Calculations on a neutral Nb vacancy (site 2 of 6) in Nb14RuPt (Cmmm) (32-atom cell, from the pure elements) with r2SCAN-L (remark: doubtful: it includes the strain energy of another functional's geometry) yield a defect formation energy of 2.9 eV.

With HISS, we obtain for a neutral Ru-on-Rh antisite in RuRh4 (C2/m) (30-atom cell) a D(E) averaged from about 0.4 eV below to about 0.4 eV above E$_F$ of 0.807 states/eV per atom.

With DFT (PBEsol), we obtain for AuCuAlInTe$_4$ (#5) an average volume per atom of 30 Å³ per atom.

With MACE-MPA-0 (machine-learned potential), we obtain for WRu3 (I4/mmm) a bulk elastic modulus of 314 GPa.

With DFT (PBEsol), we obtain for I substituting for Te (I$_\text{Te}$) (next to 1 Ag, 1 In and 2 Mn) in AgMnInTe$_3$ (#1) (1 out of 18) (remark: doubtful: the moment doesn't fit the electron count, so bands are partly filled on this k-mesh) a calculated widest gap in the density of states around E$_F$ of 0.407 eV and a calculated energy gap between occupied and unoccupied states of 0.000 eV.

Calculations on a neutral vacant Zn site (Va$_\text{Zn}$) (next to 4 Au, 4 Ca and 3 Zn) in Ca$_3$Au$_4$Zn$_7$ (#2) (supercell size: 28 atoms, reference: pure elements) with PET-MAD-S 1.6 (machine-learned potential) yield a defect formation energy of 0.7 eV.

With N12, we obtain for a neutral Na-on-La antisite in NaSr2LaS4 (P2/m) (32-atom cell) (remark: doubtful: the moment doesn't fit the electron count, so bands are partly filled on this k-mesh) a calculated widest gap in the density of states around E$_F$ of 2.059 eV and a calculated energy gap between occupied and unoccupied states of 0.000 eV.

With DFT (PBEsol), we obtain for Zn$_4$Al$_3$InN$_4$O$_4$ (#1) a hole effective mass (harmonic mean over directions) of 1.562 m0, a median optical excitation energy of 7.459 eV and an enthalpy of mixing ΔH$_{mix}$ from the Pca21 end members ZnAlNO and ZnInNO of 14.45 meV per atom.

Calculations on Li substituting for Bi (Li$_\text{Bi}$) in Bi$_2$Si$_3$O$_9$ (#176) (1 out of 4) with DFT (r2SCAN) yield an a-axis length of 6.731 Å, a unit cell dimension c of 9.820 Å, an average of the 3 shortest interatomic distances from the doping site of 2.028 Å and a ΔV$_{atom}$/V$_{atom}$ of -0.657 %.

With DFT (PBEsol), we obtain for the (110) surface of TiMnFeAl (F-43m) (4.1 Å film) (remark: doubtful) a D(E) averaged from about 0.2 eV below to about 0.2 eV above E$_F$ of 0.776 states/eV per atom, a spin polarization around the Fermi energy of -33.24 % and a max. atomic spin moment m$_s$ of 2.402 Bohr magnetons.

With DFT-LDA, we obtain for HfGe$_2$BiO$_8$(1 0 0) (#119) (10.2 Å slab) a work function Φ of 7.0 eV.

With MVS, we obtain for a 2D slab of TaMoS$_3$Se (#8) (1 ML) a D(E) averaged from about 0.2 eV below to about 0.2 eV above E$_F$ of 0.445 states/eV per atom.

With hybrid DFT (HSE06), we obtain for AlB$_2$PAs$_2$(1 0 0) (#44) (3.5 Å slab) a calculated lowest direct bandgap of 2.408 eV.

With PET-OMat-S (machine-learned potential), we obtain for Au$_7$Ag$_3$ (#12) a formation energy of -0.1 eV per atom.

Calculations on V$_8$SeS$_3$ (#107) with rev-vdW-DF2 yield an average volume per atom of 15 Å³ per atom.

With hybrid DFT (HSE06), we obtain for Y3Sc4N7 (Immm) a calculated widest gap in the density of states around E$_F$ of 0.963 eV and a calculated energy gap between occupied and unoccupied states of 0.963 eV.

Calculations on a neutral Al interstitial in InGa5AlSb7 (Cm) (42-atom cell, from the pure elements) with DFT-LDA (remark: doubtful: it includes the strain energy of another functional's geometry) yield a defect formation energy of 1.1 eV.

Calculations on Pb substituting for Al (Pb$_\text{Al}$) in La$_3$Al$_2$O$_7$ (#139) (1 out of 8) with SevenNet-0 (machine-learned potential) yield a substitutional energy of 6.1 eV.

With PET-OMat-S (machine-learned potential), we obtain for Zr3IrGa5 (P-62m) a formation energy of -0.7 eV per atom.

Calculations on KNaRu$_2$O$_6$(0 0 1) (#15) (3.4 Å slab) with PBEsol+DMFT (remark: not the ground state) yield a maximum long-time d-shell magnetic moment in the paramagnetic phase of 0.265 Bohr magnetons and an instantaneous d-shell moment (maximum over sites) of 1.528 Bohr magnetons.

Calculations on the (100) surface of CsCaMnCl6 (C2) (10.4 Å film) with hybrid DFT (HSE06) yield a max. atomic spin moment m$_s$ of 3.860 Bohr magnetons.

With r2SCAN+rVV10, we obtain for SrSn$_2$Te$_3$ (#26) (remark: doubtful) an electron effective mass of 0.18 m0.

With mBEEF, we obtain for LaPd4Al3 (C2/m) a reflectance R at λ = 589 nm of 65.78 %, a n(589 nm) of 1.307, a k at 589 nm of 3.155, a n(193 nm) of 1.467 and a k at 193 nm of 1.644.

Calculations on Hg$_2$Zn$_3$S$_5$ (#44) with DFT (r2SCAN) yield a calculated lowest direct bandgap of 1.038 eV.

With hybrid DFT (HSE06), we obtain for a neutral vacant W site (Va$_\text{W}$) (site 2 of 2) in NbW$_2$SnS$_8$ (#156) (supercell size: 36 atoms, reference: pure elements) (remark: doubtful: it includes the strain energy of another functional's geometry) a defect formation energy of 5.5 eV.

Calculations on a neutral vacant Si site (Va$_\text{Si}$) in Cs$_2$SiH$_6$ (#164) (54 atoms per supercell) with B1WC yield a calculated widest gap in the density of states around E$_F$ of 2.812 eV and a calculated energy gap between occupied and unoccupied states of 2.812 eV.

Calculations on LaPtGeSi (#11) with PET-OMat-S (machine-learned potential) (remark: without LO-TO splitting) yield a highest-frequency Γ mode without LO–TO splitting of 326 1/cm.

Calculations on a 2D slab of WSSe (#51) (1 ML) with DFT (r2SCAN) yield an electron effective mass of 0.35 m0.

Calculations on Mo substituting for Cu in chalcopyrite CuGaTe2 (I-42d) (1 in 16) with DFT (r2SCAN) yield an a-axis length of 6.045 Å, a unit cell dimension c of 12.09 Å, an average of the 4 shortest interatomic distances from the doping site of 2.616 Å and a ΔV$_{atom}$/V$_{atom}$ of 1.040 %.

With r2SCAN+rVV10, we obtain for WMoS$_2$Te$_2$ (#164) an a-axis length of 3.335 Å and a unit cell dimension c of 26.86 Å.

With DFT (r2SCAN), we obtain for a neutral Zr self-interstitial (Zr$_\text{i}$) in Zr$_2$Pt$_3$PdSi$_4$ (#115) (40 atoms per supercell) a D(E) averaged from about 0.4 eV below to about 0.4 eV above E$_F$ of 0.397 states/eV per atom.

With hybrid DFT (HSE06), we obtain for Pd$_6$CdGa (#187) a formation energy of -0.5 eV per atom.